Computed values

Q: What does r2SCAN give for Ag2AuIn6Pd [P2, #3]?
A: The reflectance at 589 nm is 80.73 %, the index of refraction at 589 nm is 1.558, the absorption index k at 589 nm is 5.079, the index of refraction at 193 nm is 0.653 and the absorption index k at 193 nm is 1.669.

Task: estimate the PBEsol result for Co2Nb3NiSi3 [P3m1, #156] (uniaxially strained by +2% along [0001]).
Answer: reflectance at 589 nm 53.86 %, index of refraction at 589 nm 4.882, absorption index k at 589 nm 2.779, index of refraction at 193 nm 1.453 and absorption index k at 193 nm 2.625

Q: What does MS-PBEl give for AlGaNi3W [P4mm, #99]?
A: The reflectance at 589 nm is 48.62 %, the index of refraction at 589 nm is 3.271, the absorption index k at 589 nm is 2.688, the index of refraction at 193 nm is 1.890 and the absorption index k at 193 nm is 2.585.

Task: estimate the OFR2 result for GaO8P2Sr [C2/m, #12].
Answer: reflectance at 589 nm 3.413 %, index of refraction at 589 nm 1.405, absorption index k at 589 nm 0.186, index of refraction at 193 nm 2.013 and absorption index k at 193 nm 0.054

Task: estimate the PBEsol result for Cu2GeP2 [I-42d].
Answer: reflectance at 589 nm 50.49 %, index of refraction at 589 nm 5.179, absorption index k at 589 nm 1.914, index of refraction at 193 nm 1.502 and absorption index k at 193 nm 2.453

Q: What does r²SCAN50 give for In4PAs2Sb [I-4]?
A: The reflectance at 589 nm is 25.55 %, the index of refraction at 589 nm is 3.045, the absorption index k at 589 nm is 0.000, the index of refraction at 193 nm is 3.475 and the absorption index k at 193 nm is 3.028.

Q: What does PBEsol give for PbW3 [Pm-3n, #223] (+1.5% biaxial (111) strain at constant perpendicular cell length)?
A: The reflectance at 589 nm is 57.07 %, the index of refraction at 589 nm is 4.694, the absorption index k at 589 nm is 3.363, the index of refraction at 193 nm is 2.158 and the absorption index k at 193 nm is 2.676.

Task: estimate the r2SCAN result for SbSe3Te [P21/m, #11] (at a pressure of 3 GPa) (remark: doubtful: the cell's symmetry or starting geometry may have kept it from a lower structure).
Answer: reflectance at 589 nm 43.19 %, index of refraction at 589 nm 3.151, absorption index k at 589 nm 2.226, index of refraction at 193 nm 1.155 and absorption index k at 193 nm 1.784

Q: What does PBEsol give for As2CaZn2 [P4/nmm, #129]?
A: The reflectance at 589 nm is 49.28 %, the index of refraction at 589 nm is 3.314, the absorption index k at 589 nm is 2.744 and the absorption index k at 193 nm is 2.025.

Q: What does r2SCAN give for Bi2CoFeO8 [Cmmm, #65]?
A: The reflectance at 589 nm is 30.73 %, the index of refraction at 589 nm is 2.680, the index of refraction at 193 nm is 1.545 and the absorption index k at 193 nm is 0.973.

Task: estimate the r2SCAN result for Hf3NbC2Si2 [P-6m2].
Answer: reflectance at 589 nm 50.22 %, index of refraction at 589 nm 3.461, index of refraction at 193 nm 2.037 and absorption index k at 193 nm 2.012

Q: What does HSE06+BSE give for orthorhombic MgN2Si [Pna21, #33] (at a pressure of 4 GPa)?
A: The reflectance at 589 nm is 13.04 % and the index of refraction at 589 nm is 2.131.